Calculated properties

Q: What does optPBE-vdW give for Mn2Rh2CoIrSi2 [P-4m2]?
A: The near-Fermi-level density of states (DOS, window half-width ≈ 0.4 eV) is 0.521 states/eV per atom, the spin polarization near the Fermi level is -1.13 % and the largest local magnetic moment (spin contribution) is 3.464 μ_B.